The (3 1 0) face of Nd2MgNi2 (P4/mbm) (NSP calculation) was studied in DFT (r2SCAN), where its work function equals 3.20 eV.

The (10-11) face of Sc2GaTe (P6_3/mmc) was studied in DFT (LDA), where its work function equals 3.87 eV.

Within DFT (r2SCAN), the (1 0 5) face of SmMn2Si2 (I4/mmm) is found to have a work function of 3.50 eV.

The (1 0 0) face of Nd3CuGa3 (C2/m) was studied in DFT (r2SCAN), where its work function equals 2.39 eV.